DFT results

ωB97M-V/SMD//B3LYP-D4 gives the first transition state in the aqueous cleavage of the Si-N bond of Si(NH2)3-NHSiH3 (a cluster model of silicon nitride) by HF with HCl (3 further explicit waters, etchant at 1 mol/L, its parts already together, associative path; at this point: Si-F forms) a Wiberg bond index (WBI) for the Si-N bond to the departing group of 0.90, an IAO charge on the central Si atom of 1.78 e, a q_IAO(leaving N) of -1.16 e and a Wiberg index of the developing Si···F bond of 0.14. ωB97M-V/SMD//B3LYP-D4 predicts that the second transition state in the aqueous cleavage of the Si-N bond of Si(OH)3-NHSiH3 (a cluster model of silicon nitride) by HO2⁻ (keeping its O-O bond) (3 further explicit waters, etchant at 1 mol/L, associative path; at this point: H transfer) has a Wiberg bond index (WBI) for the Si-N bond to the departing group of 0.49, an IAO charge on the central Si atom of 1.82 e and a q_IAO(leaving N) of -1.06 e. ωB97M-V/SMD//B3LYP-D4 gives the fifth intermediate in the aqueous cleavage of the Si-N bond of Si(NH2)2(OH)-NHSiH3 (a cluster model of silicon nitride) by water (helped by H2PO4⁻) (3 further explicit waters, etchant at 1 mol/L, associative path; at this point: adduct) a Wiberg bond index (WBI) for the Si-N bond to the departing group of 0.79, an IAO charge on the central Si atom of 1.78 e and a q_IAO(leaving N) of -1.18 e. ωB97M-V/SMD//B3LYP-D4 gives the third intermediate in the aqueous cleavage of the Si-N bond of Si(NH2)2F-NH2 (a cluster model of silicon nitride) by OH⁻ (3 further explicit waters, etchant at 1 mol/L, associative path; at this point: adduct) a Wiberg bond index (WBI) for the Si-N bond to the departing group of 0.70, an IAO charge on the central Si atom of 1.78 e, a q_IAO(leaving N) of -1.01 e and a Si-O WBO (newly formed bond) of 0.87. ωB97M-V/SMD//B3LYP-D4 gives the first intermediate in the aqueous cleavage of the Si-N bond of Si(NH2)3-NHSiH3 (a cluster model of silicon nitride) by water (helped by H2PO4⁻) (3 further explicit waters, etchant at 1 mol/L, associative path; at this point: adduct) a Wiberg bond index (WBI) for the Si-N bond to the departing group of 0.75, an IAO charge on the central Si atom of 1.71 e, a q_IAO(leaving N) of -1.19 e and a Si-O WBO (newly formed bond) of 0.44. ωB97M-V/SMD//B3LYP-D4 gives the first transition state in the aqueous cleavage of the Si-N bond of Si(NH2)2F-NHSiH3 (a cluster model of silicon nitride) by acid hydrolysis with H3O⁺ (no further explicit waters, etchant at 1 mol/L, associative path; at this point: Si-O forms and H transfer) a Wiberg bond index (WBI) for the Si-N bond to the departing group of 0.86, an IAO charge on the central Si atom of 1.87 e, a q_IAO(leaving N) of -1.18 e and a Wiberg index of the developing Si···O bond of 0.41. ωB97M-V/SMD//B3LYP-D4 predicts that the third intermediate in the aqueous cleavage of the Si-N bond of SiF3-N(SiH3)2 (a cluster model of silicon nitride) by HF with acetic acid (3 further explicit waters, etchant at 1 mol/L, its parts already together, associative path; at this point: adduct) has a Wiberg bond index (WBI) for the Si-N bond to the departing group of 0.41, an IAO charge on the central Si atom of 1.97 e, a q_IAO(leaving N) of -1.10 e and a Si-O WBO (newly formed bond) of 0.43. ωB97M-V/SMD//B3LYP-D4 predicts that the third transition state in the aqueous cleavage of the Si-N bond of Si(NH2)3-NHSiH3 (a cluster model of silicon nitride) by HF2⁻ with NH4⁺ (3 further explicit waters, etchant at 1 mol/L, its parts already together, associative path; at this point: H transfer) has a Wiberg bond index (WBI) for the Si-N bond to the departing group of 0.40, an IAO charge on the central Si atom of 1.77 e and a q_IAO(leaving N) of -0.96 e. ωB97M-V/SMD//B3LYP-D4 predicts that the fifth intermediate in the aqueous cleavage of the Si-N bond of SiF3-NHSiH3 (a cluster model of silicon nitride) by water (helped by H3PO4) (3 further explicit waters, etchant at 1 mol/L, associative path; at this point: adduct) has a Wiberg bond index (WBI) for the Si-N bond to the departing group of 0.45, an IAO charge on the central Si atom of 2.00 e, a q_IAO(leaving N) of -0.94 e and a Si-O WBO (newly formed bond) of 0.73. ωB97M-V/SMD//B3LYP-D4 gives aqueous-phase Si(NH₂)₃-NHSiF₃ (bond at the dash intact, prior to any attack) a Wiberg bond index (WBI) for the Si-N bond to the departing group of 0.67, an IAO charge on the central Si atom of 1.75 e, a q_IAO(leaving N) of -1.23 e, an E(HOMO) of -9.478 eV and a LUMO energy (may be a diffuse state) of 0.656 eV. ωB97M-V/SMD//B3LYP-D4 gives the second intermediate in the aqueous cleavage of the Si-N bond of Si(NHSiH3)(NH2)2-NHSiH3 (a cluster model of silicon nitride) by HF2⁻ (3 further explicit waters, etchant at 1 mol/L, associative path; at this point: adduct) a Wiberg bond index (WBI) for the Si-N bond to the departing group of 0.55, an IAO charge on the central Si atom of 1.76 e, a q_IAO(leaving N) of -1.02 e and a Si-F WBO (newly formed bond) of 0.45. ωB97M-V/SMD//B3LYP-D4 gives the third intermediate in the aqueous cleavage of the Si-N bond of Si(NH2)2-NH in the ring Si(NH2)2NH(SiH2NH)2 (a cluster model of silicon nitride) by HF (3 further explicit waters, etchant at 1 mol/L, associative path; at this point: adduct) a Wiberg bond index (WBI) for the Si-N bond to the departing group of 0.74, an IAO charge on the central Si atom of 1.77 e, a q_IAO(leaving N) of -1.19 e and a Si-F WBO (newly formed bond) of 0.48. ωB97M-V/SMD//B3LYP-D4 predicts that the third intermediate in the aqueous cleavage of the Si-N bond of Si(OH)3-NHSiH3 (a cluster model of silicon nitride) by HO2⁻ (keeping its O-O bond) (3 further explicit waters, etchant at 1 mol/L, associative path; at this point: adduct) has a Wiberg bond index (WBI) for the Si-N bond to the departing group of 0.34, an IAO charge on the central Si atom of 1.81 e and a q_IAO(leaving N) of -0.94 e. ωB97M-V/SMD//B3LYP-D4 predicts that the first transition state in the aqueous cleavage of the Si-N bond of Si(OH)3-N(SiH3)2 (a cluster model of silicon nitride) by water (helped by H2PO4⁻) (3 further explicit waters, etchant at 1 mol/L, associative path; at this point: Si-O forms) has a Wiberg bond index (WBI) for the Si-N bond to the departing group of 0.47, an IAO charge on the central Si atom of 1.86 e, a q_IAO(leaving N) of -1.11 e and a Wiberg index of the developing Si···O bond of 0.21. ωB97M-V/SMD//B3LYP-D4 predicts that the 2nd Si-N scission intermediate (Si nitride model cluster: Si(NH₂)₃-NHSiH₃, etching species: HF₂⁻, solvent: water) (3 further explicit waters, etchant at 1 mol/L, associative path; at this point: adduct) has a Wiberg bond index (WBI) for the Si-N bond to the departing group of 0.54, an IAO charge on the central Si atom of 1.77 e, a q_IAO(leaving N) of -1.02 e and a Si-F WBO (newly formed bond) of 0.47. ωB97M-V/SMD//B3LYP-D4 predicts that the third transition state in the aqueous cleavage of the Si-N bond of Si(NH2)2(OH)-NHSiH3 (a cluster model of silicon nitride) by HF with H3O⁺ (3 further explicit waters, etchant at 1 mol/L, its parts already together, associative path; at this point: Si-O forms) has a Wiberg bond index (WBI) for the Si-N bond to the departing group of 0.74, an IAO charge on the central Si atom of 1.84 e, a q_IAO(leaving N) of -1.21 e and a Wiberg index of the developing Si···O bond of 0.08.